Formula	Space group	Case	Method	Remark	Result	expt.
tetragonal Ca$_{4}$AuZn	P4/mmm	neutral Ar interstitial (Ar$_\text{i}$), 24 atoms/cell	DFT (r2SCAN)	-	electronic density of states near the Fermi level (within about 0.4 eV) 0.701 states/eV per atom	-
monoclinic Y$_{2}$Hf$_{4}$C$_{3}$N$_{3}$	P2/m	-	SevenNet-l3i5 (machine-learned potential)	-	E$_{f}$ -1.3 eV atom⁻¹	-
trigonal Zr$_{3}$S$_{3}$Se$_{2}$Te	P3m1	Sb at the Zr position (Sb$_\text{Zr}$) (next to 6 S), 1 out of 12	DFT (LDA)	doubtful: it includes the strain energy of another functional's geometry	substitutional energy 4.4 eV	-
Ba3Pd7In2	C2/m	Pb substituting for In, 1 in 6	SCAN+rVV10	doubtful: it includes the strain energy of another functional's geometry	substitutional energy 0.6 eV	-
rhombohedral V$_{3}$CrSnTe$_{8}$	R3m	-	optPBE-vdW	-	electronic density of states near the Fermi level (within about 0.4 eV) 0.448 states/eV per atom; degree of spin polarisation around E$_{F}$ 61.98 %; maximum atom-resolved spin moment 3.061 Bohr magnetons	-
orthorhombic barium titanium oxide	-	-	LAK	-	theoretical largest energy gap near the Fermi level 2.827 eV; theoretical energy gap between occupied and unoccupied states 2.827 eV	BaTiO3 (P4mm): band gap 3.3 eV
BiGaO3	Pcca	(001) surface, 19.8 Å film	DFT (r2SCAN)	-	theoretical minimum direct energy gap 2.337 eV	-
cubic La$_{3}$CdO$_{4}$	Pm$\bar{3}$m	P at the O position (P$_\text{O}$) (next to 6 La), 12.5% P doping	DFT (r2SCAN)	-	electronic density of states near the Fermi level (within about 0.4 eV) 0.351 states/eV per atom	-
rhombohedral Sn$_{3}$PS$_{4}$F$_{3}$	R3	neutral antisite Sn on the S sublattice (Sn$_\text{S}$) (site 2 of 2), 33-atom host supercell, chemical potentials taken from the elemental phases	DFT (r2SCAN)	doubtful: it includes the strain energy of another functional's geometry	formation energy E$_{f}$ 2.1 eV	-
hexagonal Mn$_{3}$Fe$_{2}$Ge$_{3}$	P6$_{3}$/mcm	Mo at the Fe position (Mo$_\text{Fe}$), 1 out of 8	MS-B86bl	doubtful: it includes the strain energy of another functional's geometry	substitutional energy 0.3 eV	-
triclinic ordered MoSe$_{1.5}$S$_{0.5}$	P$\bar{1}$	-	rVV10	-	E$_{f}$ -0.5 eV atom⁻¹	-
Pd5Ag7	C2/m	(100) surface, 19.3 Å film	WC	-	E$_{vac}$ − E$_{F}$ 4.9 eV	-
2H-metallic silver	-	substitutional Ni impurity (Ni$_\text{Ag}$), 1 out of 36	DFT (r2SCAN)	-	length of lattice vector a 2.893 Å; c-axis length 4.736 Å; average bond length at the dopant site (12 nearest neighbors) 2.844 Å; relative change in volume per atom -1.111 %	-
Ba3NiSb2O9	P-3m1	-	PBEsol+DMFT	-	largest long-lived d-shell local moment in the paramagnetic state 1.864 Bohr magnetons; maximum instantaneous local moment of a d shell 1.901 Bohr magnetons	-
rhombohedral MgZnPt$_{3}$Si	R3m	-	LDA (VWN)	-	electronic density of states near the Fermi level (within about 0.4 eV) 0.254 states/eV per atom	-
tetragonal Ti$_{3}$MoRh$_{2}$	P4/mmm	(110) slab, 6.6 Å slab	DFT (r2SCAN)	-	average nearest-neighbor distance 2.613 Å; distance between the top and bottom atomic planes of the slab 4.457 Å; smallest interatomic separation 2.520 Å	-